Co2VSi6 (P-3m1, trigonal) was studied in PET-OMat-S (machine-learned potential), where its V/N equals 13.7 Å³/atom. SnCdHgSe3 (P3m1, trigonal) was studied in PET-OMat-S (machine-learned potential), where its softest optical mode frequency at q = 0 (negative if unstable) equals 10.73 cm⁻¹. CaSrNF (R3m, rhombohedral) (+1% biaxial strain in the (0001) plane, other dimensions held) was studied in HSE06@PBE, where its calculated smallest valence-to-conduction band gap at the same k-point equals 2.905 eV. Within GFN1-xTB (tight binding), Ge3Si2C (P3m1, trigonal) (-1% biaxial strain in the (0001) plane) is found to have a V/N of 19.6 Å³/atom. Within GGA-PBE, CdZnSeTe (R3m, rhombohedral) (-1.2% biaxial strain in the (10-10) plane) (remark: without LO-TO splitting) is found to have a top zone-centre optical mode of 201 cm⁻¹. Within RPBE, K2TaNbO6 (R3m, rhombohedral) (+4.5% biaxial strain in the (0001) plane) is found to have a mh* (harmonic average over directions) of 1.786 m_0. Within GGA-PBE, V4CoP (P4/mcc, tetragonal) is found to have a magnetic moment of 0.00 Bohr magnetons per atom. Within MACE-MPA-0+D3(BJ) (machine-learned potential), Zn2SeTe (P-4m2) (remark: without LO-TO splitting) is found to have a top zone-centre optical mode of 195 cm⁻¹. Within SevenNet-l3i5 (machine-learned potential), ScInSi2O7 (C2, monoclinic) (-1% biaxial strain in the (001) plane) is found to have a V/N of 12.0 Å³/atom. Within DFT-LDA, CdZnTe2 (R3m, rhombohedral) (-1.5% biaxial strain in the (0001) plane) is found to have a strain along the (0001) plane normal of 1.114 %. Pd2Ni2GeSi3 (Pm, monoclinic) (+1% biaxial strain in the (001) plane) was studied in SevenNet-l3i5 (machine-learned potential), where its E_strained − E_unstrained equals 1.054 meV/atom and its half-trace of the in-plane stress tensor (compression negative) equals 1.210 GPa. Within GGA-PBE, HfSiC2 (P6_3mc, hexagonal) (+1.6% biaxial strain in the (0001) plane) is found to have an average electron effective mass of 0.34 m_0. Within rVV10, MoSn2Se6 (C2/m, monoclinic) (remark: not the ground state) is found to have a cell length a of 20.89 angstrom, a b of 3.745 angstrom, a unit-cell parameter c of 5.846 angstrom, a calculated density of 5.863 g/cm³, a mean NN distance of 2.655 angstrom and a lattice parameter β (conventional cell) of 91.90 degrees. Sn4GeSi3 (Pmm2, orthorhombic) (+2.4% biaxial strain in the (010) plane, other dimensions held) was studied in GGA-PBEsol, where its E_strained − E_unstrained equals 12.85 meV/atom and its half-trace of the in-plane stress tensor (compression negative) equals 2.984 GPa. Within DFT-LDA, Ge2Ga2O5 (P-3m1, trigonal) (at 0.5 GPa) is found to have a V/N of 11.2 Å³/atom. Within r2SCAN+rVV10, In2Al4N3Sb3 (P3m1, trigonal) is found to have a calculated electronic band gap of 0.00 eV.